Calculated properties

crystal; symmetry; case; method; result
ZnMgS₂; I4̄2d; temperature: 300; Boltzmann equation in PET-MAD, on a structure that the potential relaxed and DFT didn't; "relative coherence contribution to the lattice thermal conductivity at room temperature (BTE, machine-learned potential) 1.11 %; four-phonon scattering rate normalized to the total rate for heat-carrying phonons at room temperature (BTE with MLP force constants) 8.4 %; MLIP-BTE mean free path Λ50 at 50% thermal conductivity accumulation at room temperature 186.2 nm; κph(300 K) along a from Boltzmann transport with a machine-learned force field 16.90 W m⁻¹ K⁻¹; b-axis lattice thermal conductivity at room temperature (machine-learned interatomic potential, phonon BTE) 16.90 W m⁻¹ K⁻¹; κph ∥ c (300 K, BTE, ML potential) 16.79 W m⁻¹ K⁻¹"
Nb₄Ti₅Al₂Li₄O₂₅; Cmc2₁; -; r2SCAN; "high-frequency dielectric constant 4.49; min. optical phonon freq. 74 cm⁻¹; max. Gamma-point phonon frequency (incl. LO/TO splitting) 906 cm⁻¹; largest principal refractive index 2.18; maximum principal-axis Born charge Z* for Nb 7.06 e"